Calculations on a Si dangling bond (backed by three O) near the interface of SiO2 on Si(001) (model 3) (3.6 Å into the amorphous SiO2 from interface 2, total charge 0, reaction: Si• + NH3 → Si-NH2 + H) with DFT-r2SCAN (remark: one path at one site in one model; the bonds that change differ from those named; the products have a lower arrangement; not checked against measurements) yield an energy change from the isolated neutral dangling bond and gaseous NH$_{3}$ to the final state of -0.21 eV.